First-principles data

- BaPt4P6 in R-3: r2SCAN meta-GGA E_form -0.87 eV/atom
- TiW₃ in Immm: r2SCAN meta-GGA E_form -0.06 eV/atom
- MoSiAs in Pnma: DFT-LDA E_form -0.29 eV/atom
- LiSrCaMg₂ScN₄ in P2₁/m: r2SCAN meta-GGA E_form -1.07 eV/atom
- CaCdSe₂ in R-3m: r2SCAN+rVV10 E_form -1.48 eV/atom
- LiFe₂Ir₄Ga in Pmm2: r2SCAN meta-GGA E_form -0.22 eV/atom
- MgAu2SnO4 in C2/c: HSE06 hybrid DFT E_form -1.31 eV/atom
- LiScU₂O₄Cl₈ in C2: r2SCAN+rVV10 E_form -2.52 eV/atom
- NaGaSi₂O₆ in Pbcn: r2SCAN meta-GGA E_form -2.67 eV/atom
- La₂WO₆ in P2₁2₁2₁: r2SCAN meta-GGA E_form -3.27 eV/atom; vs observed: La2WO6 (phase not stated): formation enthalpy = -2807 kJ/mol
- BiNb₂S₄ in R-3m: optB88-vdW E_form -1.03 eV/atom
- KPb₇Mo₈O₃₂ in P-4: r2SCAN meta-GGA E_form -1.97 eV/atom
- DyAlO₃ in Pnma: r2SCAN meta-GGA E_form -3.67 eV/atom; vs observed: formation enthalpy = -1794.6 kJ/mol (perovskite, 298 K)
- Lu₅GaTe₄ in C2/m: r2SCAN+rVV10 E_form -1.25 eV/atom
- Pa3HfCu2Au6 in P6/mmm: r2SCAN meta-GGA E_form -0.41 eV/atom
- WZnGa2 in I4/mmm: r2SCAN+rVV10 E_form 0.01 eV/atom